Crystal	Symmetry	System	Method	Lowest optical phonon at the zone centre (negative if imaginary) [cm⁻¹]
Pb3S2Se	Immm	+0.75% strain applied along the [100] axis	optB88-vdW	-25.70
Nb3VC2	P3m1	[1-100]–[11-20] shear strain: +1.5%	MACE-MPA-0 (machine-learned potential)	61.96
NiO	-	sheet, +2% biaxial strain in its plane	rigid-ion Morse (force field)	423.7
Mg2SnHfO6	R3	-	MACE-MPA-0 (machine-learned potential)	133.8